With SevenNet-l3i5+D3(BJ) (machine-learned potential), we obtain for K4SbTaO6 in P3 (-4.5% uniaxial strain along [0001], other dimensions held) a lowest optical phonon at the zone centre (negative if imaginary) of 70.83 cm⁻¹.
Calculations on WTiSi2 in Pmc21 (-1% uniaxial strain along [001]) with MACE-MPA-0 (machine-learned potential) (remark: doubtful: it relaxed to a cell whose proportions differ from the given one's by over 8%) yield a volume of 14 Å³/atom.
With SevenNet-0 (machine-learned potential), we obtain for TaNbMoP3 in R3 (+0.8% biaxial strain in the (10-10) plane) a volume of 16 Å³/atom.
With PBE, we obtain for PtPdCo2 in C2/m a density of states within about 0.2 eV of the Fermi level of 1.040 states/eV per atom, a mean Fermi velocity of 3.202 10⁵ m/s, a spin polarisation near the Fermi level of -69.14 % and a largest spin moment on one atom of 1.910 μB.